{"formula": "(110) rock salt InAs surface", "case": "16.0 Å thick film", "xc": "DFT (LDA)", "mean density of states in a window of roughly ±0.2 eV centred on EF [states/eV per atom]": 0.614}
{"formula": "VW3Cr4", "sg": "P4/mmm, No. 123", "xc": "DFT (r2SCAN)", "mean density of states in a window of roughly ±0.2 eV centred on EF [states/eV per atom]": 0.566}
{"formula": "(11-20) AgCu4Al3 surface", "sg": "P3m1, No. 156", "case": "5.5 Å thick film", "xc": "BEEF-vdW", "remark": "doubtful: the k-mesh, or the interpolation on it, may be too coarse", "mean density of states in a window of roughly ±0.2 eV centred on EF [states/eV per atom]": 0.372}
{"formula": "(001) FeZn2 surface", "sg": "Cmcm, No. 63", "case": "8.4 Å thick film", "xc": "HISS", "mean density of states in a window of roughly ±0.2 eV centred on EF [states/eV per atom]": 0.312, "spin polarization near the Fermi level [%]": -19.19, "highest spin moment of any atom [μB]": 3.369}
{"formula": "SnAsSe3", "sg": "P63mc, No. 186", "xc": "rev-vdW-DF2", "mean density of states in a window of roughly ±0.2 eV centred on EF [states/eV per atom]": 0.527}
{"formula": "RhZnSb", "sg": "F-43m, No. 216", "xc": "r²SCAN+D3(BJ)", "mean density of states in a window of roughly ±0.2 eV centred on EF [states/eV per atom]": 0.478, "mean Fermi velocity ⟨vF⟩ [10⁵ m/s]": 8.701}
{"formula": "(101) Rh5Zn surface", "sg": "P4/mmm, No. 123", "case": "13.1 Å thick film", "xc": "hybrid DFT (HSE06)", "mean density of states in a window of roughly ±0.2 eV centred on EF [states/eV per atom]": 0.827}
{"formula": "Ta5Nb4Pt", "sg": "P4/mmm, No. 123", "xc": "OFR2", "mean density of states in a window of roughly ±0.2 eV centred on EF [states/eV per atom]": 1.098}
{"formula": "La2PdZn", "sg": "P21/m, No. 11", "xc": "rev-vdW-DF2", "mean density of states in a window of roughly ±0.2 eV centred on EF [states/eV per atom]": 0.918}
{"formula": "(100) TaW3Mo4 surface", "sg": "Immm, No. 71", "case": "7.9 Å thick film", "xc": "r²SCAN+SOC", "mean density of states in a window of roughly ±0.2 eV centred on EF [states/eV per atom]": 0.824}
{"formula": "(110) Hf4NbC2N3 surface", "sg": "I4mm, No. 107", "case": "6.8 Å thick film", "xc": "DFT (PBEsol)", "mean density of states in a window of roughly ±0.2 eV centred on EF [states/eV per atom]": 0.278}
{"formula": "Zr2TiN", "sg": "P63/mmc", "case": "(10-10) surface, 11.0 Å film", "xc": "DFT (PBEsol)", "mean density of states in a window of roughly ±0.2 eV centred on EF [states/eV per atom]": 1.253}